crystal; symmetry; case; method; result
AuSnSb; Pbca, no. 61; -; PET-MAD-S 1.6 (machine-learned potential); bulk modulus B 80 GPa
CdZn4Se2Te3; Cm, no. 8; neutral Zn vacancy (V_Zn) (site 3 of 4), vs. pure elements, 30 atoms/cell; MACE-MPA-0 (machine-learned potential); formation enthalpy 1.71 eV